Calculated properties

potassium hafnium oxide (KHfO3) (C2/m, no. 12) by HSEsol+SOC (remark: doubtful) -> harmonic mean of the directional hole effective masses 2.899 m_0
GaBAl4N6 (Cm, no. 8) by PBEsol -> harmonic mean of the directional hole effective masses 0.639 m_0, VRH shear modulus G 131.2 GPa, E_VRH 327.5 GPa, maximum phonon frequency at Γ (simulation cell) 794.6 1/cm, mixing energy relative to GaAl2N3 and BAl2N3 in the Imm2 structure 22.53 meV per atom, VRH Poisson's ratio 0.248